Simulation summary

1. a-InGaZnO$_4$ cooled at a rate of 270 × 10¹² K/s, O atom (bonded to 3 In and 1 Ga; 2.92 Å from the defect) at an O vacancy holding two H (charge 0; as two H on metals; the missing O was bonded to 2 In, 1 Ga and 1 Zn; nearest metals Ga at 1.8 Å, In at 2.2 Å, In at 2.3 Å, Zn at 2.3 Å and In at 3.6 Å): r²SCAN (remark: such values missed their lab check; a learned potential made the glass) quadrupole coupling C_Q of ¹⁷O 1.87 MHz, field-gradient asymmetry η 0.81